Simulation summary

## ordered YSc0.5Ga0.5N2 (C2/m)
r2SCAN+D3(BJ) results
mh* (harmonic average over directions): 0.518 m0

## ordered MoSe0.5S0.25Te1.25 (Cm)
GLLB-SC results
mh* (harmonic average over directions): 1.565 m0

## MgCd4S3Te2 (I-4m2)
AM05 results
remark: doubtful
mh* (harmonic average over directions): 0.322 m0

## Sr5CaAs4P2 (Amm2)
DFT (r2SCAN) results
mh* (harmonic average over directions): 0.571 m0
energy relative to the composition-weighted average of Ca3As2P and Sr3As2P in their P-62m forms: 5.411 meV/atom

## Cs4Cu3AgO4 (Fmm2)
r2SCAN+D3(BJ) results
remark: doubtful
mh* (harmonic average over directions): 3.607 m0

## In2SSe2 (C2/m)
DFT (LDA) results
mh* (harmonic average over directions): 0.722 m0

## ordered ZrS1.5Se0.5 (Pmn21)
mBEEF results
mh* (harmonic average over directions): 0.393 m0

## Cu2MoSe4 (I-42m), sheet, 1 layer
r2SCAN+rVV10 results
mh* (harmonic average over directions): 0.448 m0